Calculated properties

Formula  Space group  Case  Method  Remark  Result
AgCo4  I4/m  -  GGA-PBEsol  -  enthalpy of formation 0.27 eV atom⁻¹
tetragonal Ir2TiYZr  #119  -  GGA-PBEsol  -  atomic volume 20.2 Å³ per atom
Cs4Au2PBi  Amm2  -  r²SCAN  -  Voigt–Reuss–Hill shear modulus 4.82 GPa; Hill-averaged Young's modulus 13.10 GPa; Poisson's ratio ν_H in the Hill approximation 0.360; aggregate compressional wave velocity V_P 1.911 km s⁻¹; S-wave velocity of the polycrystalline material 0.893 km s⁻¹
Pb2CrReO6  Fm-3m  -  vdW-DF2  doubtful  magnetic moment per atom 0.10 μB/atom
tetragonal AgAl4Co3  #123  -  PET-OMat-S (machine-learned potential)  -  stiffness matrix element C44 81.14 GPa; Poisson's ratio ν_H in the Hill approximation 0.277; aggregate compressional wave velocity V_P 6.082 km s⁻¹; S-wave velocity of the polycrystalline material 3.380 km s⁻¹; Debye temperature (elastic) 478.6 K
trigonal CdGeO6Te  #149  -  SevenNet-l3i5 (machine-learned potential)  -  bulk elastic modulus 110 GPa
fluorite-type PtSn2  Fm-3m  +2.25% shear strain between [110] and [001]  HSE06  -  calculated band gap 0.00 eV
tetragonal CoMnS2  #115  -  r2SCAN+rVV10  -  DOS within ~0.2 eV of E_F 0.586 states/eV per atom; mean Fermi speed 2.391 10⁵ m/s